1. GaAg3 (P6_3/mmc): PBEsol E_f -0.04 eV per atom
2. CdZn5S5Se (P3m1): PBEsol (remark: without LO-TO splitting) ω_max(Γ) 341 cm^-1
3. UBi2O6 (P-3m1), under biaxial strain of +0.5% in the (0001) plane: HSE06+BSE (remark: doubtful) binding energy E_bind of the lowest momentum-direct exciton 0.314 eV, BSE refractive index at 589 nm 2.761
4. Ga2Se2Te (I4_1md), under biaxial strain of -0.5% in the (100) plane: MS2 calculated band gap 2.02 eV
5. ordered Hg0.25Zn0.75S0.25Te0.75 (R3m): HSE06 calculated E_g^dir 0.571 eV
6. Nb3W6Mo2 (C2/m): PET-OMat-S (machine-learned potential) E_f -0.05 eV per atom
7. C2Br3N (Cmc2_1), pressurized to 3 GPa: HSE06+D3 calculated E_g^dir 3.892 eV, direction-averaged hole mass m_h (harmonic mean) 1.209 mₑ
8. Ni2CuSn (Fm-3m): PBEsol calculated band gap 0.00 eV